When an isolated O adatom on Co(0001) is calculated with RPBE (remark: the same calculation in r2SCAN+rVV10 missed its lab check on barriers), the minimum activation energy for surface diffusion by hopping is 0.359 eV.
When a single Cu adatom on the Mo(110) surface whose outermost layer is one-quarter Sn is calculated with PBEsol (remark: not checked against measurements; the added element's arrangement is assumed), the minimum activation energy for surface diffusion by hopping is 0.697 eV.
When an isolated Ru adatom on W(211) is calculated with r²SCAN+rVV10 (remark: this method missed its lab check on barriers; the program warned about an electronic state; the slab's magnetism may be an artefact), the minimum activation energy for surface diffusion by hopping is 0.708 eV, the adatom migration barrier for hopping in the second most favourable direction is 1.811 eV and the exchange-mechanism migration barrier of the adatom at the surface is 1.962 eV.
We ran PBEsol on a single Cu adatom on Ta(110) with Pd in a quarter of its top layer (remark: not checked against measurements; the added element's arrangement is assumed) and found that its minimum activation energy for surface diffusion by hopping is 0.425 eV.
We ran PBEsol on a single Al adatom on monolayer MoS2 (remark: the same calculation in r2SCAN+rVV10 missed its lab check on barriers; the program warned about an electronic state) and found that its minimum activation energy for surface diffusion by hopping is 0.243 eV.
When an isolated Pt adatom on Rh(100) is calculated with RPBE (remark: the same calculation in r2SCAN+rVV10 missed its lab check on barriers), the minimum activation energy for surface diffusion by hopping is 0.870 eV and the exchange-mechanism migration barrier of the adatom at the surface is 1.060 eV.
We ran RPBE on a single Ru adatom on Ru(0001) with a quarter monolayer of S (remark: not checked against measurements; functionals disagree on its spin; the added element's arrangement is assumed) and found that its minimum activation energy for surface diffusion by hopping is 0.599 eV.
When a single Cu adatom on the Cu_0.75Ni_0.25 surface alloy on Cu(111) (alloyed in the top layer only) is calculated with RPBE (remark: not checked against measurements; the added element's arrangement is assumed), the minimum activation energy for surface diffusion by hopping is 0.182 eV.
When a single gold adatom on the (111) surface of TiN with a full monolayer of oxygen where the next nitrogen layer would be is calculated with r²SCAN+rVV10 (remark: this method missed its lab check on barriers; the adatom is metastable, as it's lower once it enters or rearranges the surface; an idealized termination), the minimum activation energy for surface diffusion by hopping is 0.080 eV.
When a single Au adatom on monolayer WSe2 is calculated with rev-vdW-DF2 (remark: the same calculation in r2SCAN+rVV10 missed its lab check on barriers), the minimum activation energy for surface diffusion by hopping is 0.048 eV.
When an isolated Cl adatom on Pt(111) is calculated with r²SCAN+rVV10 (remark: this method missed its lab check on barriers; the program warned about an electronic state), the minimum activation energy for surface diffusion by hopping is 0.306 eV.
We ran PBEsol on an isolated Co atom on 2×1-reconstructed Si(100) with each dimer atom capped by one H (remark: the same calculation in r2SCAN+rVV10 missed its lab check on barriers; it lies within the top layers, so is no ordinary adatom) and found that its minimum activation energy for surface diffusion by hopping is 1.875 eV.
When an isolated Cr adatom on Ir(111) is calculated with RPBE (remark: the same calculation in r2SCAN+rVV10 missed its lab check on barriers), the minimum activation energy for surface diffusion by hopping is 0.185 eV.
We ran rev-vdW-DF2 on a single Mo adatom on clean RuAl(110) (remark: the same calculation in r2SCAN+rVV10 missed its lab check on barriers) and found that its minimum activation energy for surface diffusion by hopping is 1.431 eV.
When a single Mo adatom on Ag(100) is calculated with r²SCAN+rVV10 (remark: this method missed its lab check on barriers), the minimum activation energy for surface diffusion by hopping is 0.452 eV and the exchange-mechanism migration barrier of the adatom at the surface is 0.662 eV.
When an adsorbed Cl monomer on graphene is calculated with r²SCAN+rVV10 (remark: this method missed its lab check on barriers), the minimum activation energy for surface diffusion by hopping is 0.012 eV.
We ran rev-vdW-DF2 on a single P adatom on clean InP(110) (remark: the same calculation in r2SCAN+rVV10 missed its lab check on barriers) and found that its minimum activation energy for surface diffusion by hopping is 0.524 eV and its adatom migration barrier for hopping in the second most favourable direction is 0.867 eV.
When a single W adatom supported on a MoTe2 monolayer sheet is calculated with rev-vdW-DF2 (remark: the same calculation in r2SCAN+rVV10 missed its lab check on barriers; the adatom is metastable, as it's lower once it enters or rearranges the surface; it may sink or react before it hops), the minimum activation energy for surface diffusion by hopping is 0.434 eV.
We ran r²SCAN+rVV10 on an isolated H adatom on Ni(111) (remark: this method missed its lab check on barriers) and found that its minimum activation energy for surface diffusion by hopping is 0.152 eV.